tetragonal ordered Sn0.5Si0.5O2 [P-421m], keeping the SnGeO4 lattice | LAK | electron effective mass: 0.25 electron masses
monoclinic ordered CuInS1.5Se0.5 [C2], keeping the Cu2Ga2S3Se lattice | GGA-PBEsol (remark: doubtful: the gap is so narrow that the bands may be inverted) | electron effective mass: 0.05 electron masses
GaAl5As6 [Pmm2], -3% biaxial strain in the (001) plane | GGA-PBE | electron effective mass: 0.34 electron masses
orthorhombic Hf3SiO8 [Amm2] | LDA | electron effective mass: 0.80 electron masses
monoclinic ordered Sn0.5Ge0.25Si0.25O2 [Pm], under biaxial strain of +1.5% in the (001) plane, other dimensions fixed | r²SCAN+rVV10 | electron effective mass: 0.22 electron masses
monoclinic ordered Ta0.75Nb0.25N [C2] | GGA-PBEsol (remark: doubtful) | electron effective mass: 0.49 electron masses
defect chalcopyrite HgGa2Se4 [I-4], biaxially strained by -3% in the (110) plane | GLLB-SC | electron effective mass: 0.14 electron masses
ilmenite NaBiO3 [R-3] | GGA-PBEsol | electron effective mass: 0.35 electron masses
trigonal TiO2 [P3221] | r²SCAN | electron effective mass: 1.21 electron masses; vs lab value: TiO2 (anatase, I41/amd): electron mass = 1 m_e (approximate)
orthorhombic ordered Zr0.75Hf0.25O2 [Pmm2], +2% axial strain in the [001] direction | r²SCAN | electron effective mass: 0.91 electron masses
CdZnF4, sheet, +1.2% uniaxial strain along a shortest lattice vector | GGA-PBEsol | electron effective mass: 0.56 electron masses
monoclinic ordered Hf0.5Zr0.5O2 [Pc], biaxially strained by +1.6% in the (001) plane | SCAN | electron effective mass: 2.35 electron masses
monoclinic ordered Mg0.5Zn0.5WO4 [P2], biaxially strained by +1% in the (001) plane | r²SCAN | electron effective mass: 1.69 electron masses
cubic ordered Mg0.5Zn0.5In2O4 [F-43m] | BLYP | electron effective mass: 0.18 electron masses
In2GeSiO7 [Cm] | WC | electron effective mass: 0.29 electron masses
KLaTi2O6 [Pmm2], +5.4% shear strain between [001] and [010] | GGA-PBEsol | electron effective mass: 0.61 electron masses
monoclinic NaBiO2 [C2/c], uniaxial [001] strain of +1.5%, laterally clamped | GGA-PBE | electron effective mass: 0.45 electron masses
cubic ordered Cs0.5Rb0.5CdF3 [Fm-3m] | mBJ | electron effective mass: 0.55 electron masses
rutile SnO2 [P42/mnm], -0.8% biaxial strain in the (001) plane | revTPSS | electron effective mass: 0.18 electron masses; vs lab value: unstrained SnO2 (P42/mnm): electron mass = 0.3 m_e (density-of-states)
orthorhombic ordered Mg0.75Cd0.125Zn0.125S [Cmmm] | revPBE+D3 | electron effective mass: 0.31 electron masses
trigonal ordered MgS0.5Se0.5 [P3m1] | vdW-DF-C09 | electron effective mass: 0.22 electron masses
monoclinic SnSi5Ge6 [Pm], +0.8% axial strain in the [100] direction | r²SCAN (remark: doubtful: the k-points may have missed a band edge, or a crossing of bands) | electron effective mass: 0.37 electron masses
orthorhombic ordered GeZr0.5Hf0.5O3 [Amm2], keeping the Ge2ZrTiO6 lattice | GGA-PBE | electron effective mass: 0.56 electron masses
monoclinic ordered LaGa0.5Al0.5O3 [C2/m], biaxially strained by -0.5% in the (001) plane | LDA | electron effective mass: 0.68 electron masses